compound & symmetry & case & theory & remark & result \\
\hline
CsZnInCl$_{4}$ & Pnma, no. 62 & - & HSE06 & - & computed E$_{g}$ (direct) 4.54 eV \\
PtTlPb & F$\bar{4}$3m, no. 216 & - & r2SCAN & - & total magnetic moment per atom 0.00 Bohr magnetons per atom \\
CaPt2O4 & P42/mmc & - & r2SCAN & the magnetic order is undecided & largest local moment 0.10 μB; volume magnetization μ$_{0M}$ 0.07 T; modulus of the electron spin polarization P(E$_{F}$) 26 %; energy change from FM to the most stable non-FM ordering 0.0 meV per magnetic atom \\
NbFeAs & F$\bar{4}$3m, no. 216 & temperature: 300 & r2SCAN & - & relative weight of four-phonon processes in the scattering of heat-conducting phonons at room temperature (r2SCAN Boltzmann transport) 5 %; phonon mean free path at 50% cumulative lattice thermal conductivity at room temperature (BTE, r2SCAN) 46.4 nm \\
OsRhAs$_{2}$ & P2$_{1}$/m, no. 11 & - & r2SCAN & - & mass density 11.72 g cm⁻³; E$_{compound}$ − E$_{competing}$ phases 203 meV atom⁻¹; cohesion energy 5.05 eV/atom; density of states at the Fermi level 0.27 per eV per atom \\
La$_{3}$GaN & Imma, no. 74 & - & r2SCAN & - & formation energy per atom -0.95 eV/atom \\
ThAuGe & P3m1, no. 156 & - & linear response in PBEsol & - & electron-phonon coupling constant λ 0.78 \\
Ca3Ga2N4 & C2/c & - & r2SCAN & - & ion-clamped dielectric constant 5.69; lowest zone-center optical phonon frequency 117 cm-1; ω$_{max}$(Γ) with LO–TO splitting 707 cm-1 \\